InI in #63 by r2SCAN+rVV10 → bulk modulus 19 GPa
TiHfSbAs in #164 by r2SCAN → bulk modulus 115 GPa
TaLi3S4 in #215 by r2SCAN+rVV10 → bulk modulus 12 GPa
Rh6Y2P in #225 by r2SCAN → bulk modulus 183 GPa